First-principles data

reaction Al(N(CH3)2)(iPr-amd)* → Al(N(CH3)2)* + iPr-amd* on Al/Cu-terminated η2-CuAl(001) (axes b < c < a), iPr-amd: N,N'-diisopropylacetamidinate; rev-vdW-DF2 (remark: this method missed its lab check; the barrier may be too low, as DFT didn't follow the whole path; DFT didn't follow the whole path); intrinsic activation energy of the surface step, from the adsorbed reactant: 0.91 eV
O dangling bond (backed by one Si) with added H near the interface of amorphous SiO2 on monolayer MoS2, a-SiO₂ side of interface 2, d = 3.4 Å; HSE06+D3(BJ) (remark: one site in one model; a lower structure may be missing; this method missed its lab check); binding energy (positive if bound) relative to interstitial H 5.1 Å into the amorphous SiO2 (Fermi level at the VBM of monolayer MoS2): 3.04 eV; binding energy (positive if bound) relative to interstitial H 5.1 Å into the amorphous SiO2 (Fermi level at mid-gap of monolayer MoS2): 3.90 eV; binding energy (positive if bound) relative to interstitial H 5.1 Å into the amorphous SiO2 (Fermi level at the CBM of monolayer MoS2): 3.45 eV
adsorbate-free Ru (0001) facet, C atom (bonded to 3 H and O; one of 3 alike) of intact adsorbed Si(nPr)(OMe)3, coverage 0.63 × 10¹⁴ cm⁻²; RPBE ΔSCF on r2SCAN+rVV10 geometries (remark: its lab check passed, but had no case like this); C 1s binding energy (referenced to the Fermi level, calibrated to one measured line): 286.34 eV
galena (PbS) (space group Fm3̄m), interstitial Cu atom (Cuᵢ); DD-RSH-CAM; nearest-neighbour Cu–S distance, charge state +1: 2.44 angstrom
bare Ir(111), C atom (in CH3; bonded to 3 H, and to Ir of the surface) of the adsorbed product of the step AlMe2(OiPr) → AlMe(OiPr)* + Me*, coverage 0.98 per nm²; r2SCAN on r2SCAN+rVV10 geometries (remark: the product may have lower forms); ground-state QTAIM charge of C: -0.18 e; Bader atomic charge q(C) in the core-hole final state, hole charge counted: -1.09 e; screening electrons gained by the adsorbate with the core hole (Bader count, which overstates charge transfer): 0.72
hydroxylated m-HfO₂(1̄11) (2.3 terminal OH and 2.3 μ-OH per nm²), band of the symmetric C-H stretch of CH3 bonded to C (one mode per cell) at the reacting site after the step O-H* + AlEt3 → O-AlEt2* + C2H6, A_cell = 1.3 nm²; PBEsol (remark: not checked against measurements; the product may have lower forms); infrared band strength per cell for out-of-plane polarisation: 0.6 km/mol
trigonal Al₃Ni₂ (space group P3̄m1); PBEsol on rescaled r2SCAN geometries (remark: not checked against measurements); ballistic conductance per cross-sectional area of the bulk crystal for [101̄0] transport at room temperature: 0.605 ×10¹⁵ S/m²
SnSiSeTe in SnS-type monolayer form, Si and Se up, Sn and Te down, transition state of coherent polarization reversal at fixed lattice; r2SCAN+rVV10 (remark: not checked against measurements); Sn-Se distance for Sn with 5 neighbors: 2.61 angstrom; shortest Sn-Te bond distance (Sn coordination number 5): 3.04 angstrom; max. Sn-Te distance (Sn CN = 5): 3.39 angstrom; Si-Te distance for Si with 4 neighbors: 2.60 angstrom; shortest Si-Se bond distance (Si coordination number 4): 2.73 angstrom; max. Si-Se distance (Si CN = 4): 3.83 angstrom
3C-CSi (space group F4̄3m), Cu-on-Si substitution (CuSi), defect charge -1, spin moment 2 μ_B, concentration 1·10²⁰ cm⁻³, neglecting scattering by free electrons and holes; PBEsol (partly with r2SCAN force constants) + T-matrix and Boltzmann transport (remark: the same calculation in r2SCAN missed its lab check on dopants that give free carriers; leaves out scattering by the defect's spin or reorientation; rough, as its electronic state depends on the k-points; sensitive to a small gap between the defect's levels); average phonon-defect scattering rate at 2 THz due to the mass difference only: 0.14 ns⁻¹; average phonon-defect scattering rate at 3 THz due to the mass difference only: 0.86 ns⁻¹; average phonon-defect scattering rate at 4 THz due to the mass difference only: 3.9 ns⁻¹; average phonon-defect scattering rate at 6 THz due to the mass difference only: 66 ns⁻¹; average phonon-defect scattering rate at 8 THz due to the mass difference only: 95 ns⁻¹; average phonon-defect scattering rate at 12 THz due to the mass difference only: 44 ns⁻¹
interstitial carbon close to the interface of Al₂O₃ with the (0001) face of 4H-SiC, 3.1 Å inside the a-Al₂O₃ layer from interface 1, the (0001) Si face of 4H-SiC, (1 Al, 2 O) bonding in the +2 charge state, 4 Al in the -4 charge state; HISS (remark: one site in one model; includes a wider rearrangement of the stack; the defect moves or rebonds away from this site; not converged with the cell's size; its depth differs with its charge; the same calculation in HSE06 missed its lab check); effective correlation energy U for defect charge q = -3: 1.05 eV
F on O's site in amorphous In-Ga-Zn oxide (In:Ga:Zn = 3:1:2), at an O site originally bonded to In at 2.08 Å, In at 2.16 Å, In at 2.20 Å, In at 2.28 Å; HSE06 (remark: a learned potential made the glass; not checked against measurements; one site in one model; one of its charges may have a lower form); (+1/−1) charge transition level below the CBM: -0.71 eV
hexagonal AlCTi₂ (space group P6₃/mmc), interstitial F atom (Fᵢ), HF/H₂ atmosphere at 1 bar per gas, in the absence of compound formation; PBEsol on rescaled r2SCAN geometries (remark: not checked against measurements); log₁₀ c_eq (dissolved F atoms per host atom, T = 400 °C): -2.7; log₁₀ c_eq (dissolved F atoms per host atom, T = 800 °C): -3.3
a free-standing (001) film of 6 cation layers cut from monoclinic (P21/c) Hf0.5Zr0.5O2, Hf and Zr in alternate planes, 2×1 cell, bare, doped with 1 Ti for Hf per 53 Å² cell, dopants in the second cation layer at the face with the lower vacuum level before doping; r2SCAN+rVV10 (remark: this method missed its lab check); segregation energy, E(Ti at this site) − E(Ti at film center): -0.090 eV per Ti
m-Hf₀.₅Zr₀.₅O₂ (001) slab in vacuum (P21/c, 6 cation layers), Hf and Zr in alternate planes, 2×1 cell, bare, doped with 1 Y for Hf and 1 interstitial H per 53 Å² cell, dopants in the outermost cation layer at the face with the lower vacuum level before doping; LDA on r2SCAN+rVV10 geometries (remark: the same calculation in r2SCAN+rVV10 missed its lab check); ΔE_seg of Y from the middle of the slab (favorable if < 0): -1.670 eV per Y
trimethylsilylated α-cristobalite SiO₂(101) (2.4 OSiMe3/nm², 2.4 OH/nm²), band of the O-H stretch of OH bonded to Si (2 modes per cell) at the reacting site before the step O-H* + HfCl4 → O-HfCl3* + HCl, A_cell = 1.6 nm²; rev-vdW-DF2 (remark: such values missed their lab check in r2SCAN+rVV10; one of several forms of this termination); harmonic band position averaged over modes with intensities as weights: 3658 cm^-1
silylation Cu(acac)2 + SiH₂Cl₂ → Cu(SiHCl₂)(acac) + acacH in the gas phase, Hacac: acetylacetone (enol), acac: acetylacetonate; ωB97X-D3(BJ); ΔS‡(298 K, 1 bar) relative to separated reactants on the doublet surface: -156.8 J/(mol K); vibrational zero-point component of Δ‡H on the doublet PES referenced to the separated reactants: -6.4 kJ/mol